C7H11ClN2O2S (space group No. 2); r2SCAN+rVV10; electron mass (at 8° from [110]) 10 m_e; electron mass (at 22° from [1−10]) 27 m_e
AlCa2Ni4Si3 (space group No. 115); r2SCAN meta-GGA; mean Bader basin volume (Ca) 12.4 Å³; mean Bader basin volume (Ni) 17.1 Å³; mean Bader basin volume (Al) 8.1 Å³; mean Bader basin volume (Si) 17.1 Å³